DFT results

Task: estimate the r2SCAN result for Ag6O6Sb (space group P-31c, no. 163).
Answer: DOS(E_F) (with SOC) 0.35 per eV per atom